DFT results

## rhombohedral BiCr4Se8 in No. 166
HSE06 results
theoretical bandgap energy: 0.00 eV

## MgTiRh2 in P4/mmm
r²SCAN results
theoretical bandgap energy: 0.00 eV

## tetragonal Pd5ZnSe in No. 123
r²SCAN results
theoretical bandgap energy: 0.00 eV

## monoclinic Ca6Mg3Ag in No. 11
r²SCAN results
theoretical bandgap energy: 0.00 eV

## rhombohedral MgNiMn3O8 in No. 166
HSE06 results
theoretical bandgap energy: 3.23 eV

## Cs3Pb2CdBr9 in P-3m1
HSE06 results
theoretical bandgap energy: 2.84 eV

## orthorhombic Ac2MnFeO6 in No. 65
HSE06 results
theoretical bandgap energy: 2.45 eV

## tetragonal K3CdBr5 in No. 140
HSE06 results
theoretical bandgap energy: 3.96 eV